First-principles data

Formula  Symmetry  System  Functional  Remark  Maximum zone-center phonon frequency (no LO-TO splitting) [1/cm]
LaCuGe  No. 187  (0001)-plane biaxial strain: -0.75%  HSE06 hybrid DFT  without LO-TO splitting  218